Calculated properties

When an Ni atom dissolved interstitially in amorphous Si4O5N2 (mean over cells' lowest sites) is calculated with r²SCAN (remark: not checked against measurements; a learned potential made the glass), the (2+/+) double donor level above the valence band is 0.58 eV, the (+/0) donor level above the valence band is 1.78 eV and the (0/−) acceptor level above the valence band is 2.61 eV. We ran transition-state theory on RPBE with PBEsol's prefactor on a single Fe adatom at a close-packed step on vicinal Ta(110) (remark: the same calculation in r2SCAN+rVV10 missed its lab check on barriers; the prefactor is assumed, and may be tenfold off) and found that its kex,down per path (T = 25 °C) is 230 s⁻¹, its kex,down per path (T = 100 °C) is 24000 s⁻¹, its kex,down per path (T = 250 °C) is 4.9e+06 s⁻¹ and its kex,down per path (T = 400 °C) is 9.2e+07 s⁻¹. We ran binary-encounter-Bethe (BEB) theory on G0W0 levels//ωB97X-D3(BJ) on gaseous Hf(SH)2 (name: bis(sulfanyl)hafnium) (remark: not checked against measurements) and found that its electron-impact TICS at 50 eV is 14.4 Å², its electron-impact TICS at 70 eV is 14.2 Å², its electron-impact TICS at 100 eV is 13.1 Å², its electron-impact TICS at 200 eV is 9.69 Å², its electron-impact TICS at 500 eV is 5.40 Å² and its electron-impact TICS at 1000 eV is 3.20 Å². We ran GGA-PBEsol on C grain-boundary diffusion in fcc Cu along the Σ5 (210)[001] symmetric tilt boundary (remark: the same calculation in r2SCAN missed its lab check) and found that its Q along [001] (formation + migration) is 0.65 eV, its Q along [1-20] (formation + migration) is 1.00 eV, its minimum activation energy over directions, referenced to bulk diffusion is -0.55 eV and its lowest grain-boundary diffusion activation energy relative to bulk, including the segregation energy is -1.42 eV. When Re on Mg's site in MgZn3Se4 in P-43m (an ordered alloy) is calculated with G0W0@r²SCAN + r²SCAN relaxation energies (remark: spin-orbit coupling matters here, and is left out; less sure for a partly filled d or f shell; the host's gap may be too narrow; not converged with the cell's size; not checked against measurements), the (2+/+) double donor level above the valence band is 1.04 eV. When the reaction Hf(N2H4)* + 4 F* → Hf vacancy + HfF4(N2H4)(g) at a top Hf atom (originally bonded to 6 F) on (100) HfF4 (1.52 nm² cell) is calculated with rev-vdW-DF2//r²SCAN+rVV10 (remark: not checked against measurements), the desorption energy of the volatile etch product is 3.46 eV. When MgZnO2 (Pmc21) with Ta on 6.25% of the Mg sites (1.3×10²¹ cm⁻³) (ordered alloy, periodic array of neutral dopants, at the undoped r2SCAN lattice, site symmetry 1, no spin-orbit coupling) is calculated with TASK on r²SCAN geometries (remark: the same calculation in HSE06 missed its lab check; another form is close in energy, and other methods may prefer it), the computed ΔEg on doping (host-like band edges) is 0.284 eV. When an O atom (bonded to 3 Ga; 3.57 Å from the defect) at an O vacancy (charge +2; the missing O was bonded to 3 Ga; nearest metals Ga at 1.4 Å, Ga at 2.2 Å, Ga at 2.4 Å, Ga at 3.4 Å and Ga at 3.5 Å) in amorphous indium-gallium oxide (1:5 In:Ga) is calculated with HSE06 on r²SCAN geometries (remark: such values missed their lab check; a learned potential made the glass; the structure isn't a minimum in HSE06; includes a lasting rearrangement of the glass), the NQCC C_Q for ¹⁷O is 6.07 MHz.